Simulation summary

When Sc2ZnSnO6 in R3 (-2% uniaxial strain along [0001]) is calculated with DFT (PBEsol), the strain-induced change in total energy is 2.536 meV/atom and the applied uniaxial stress (σ > 0 for tension) is -3.490 GPa.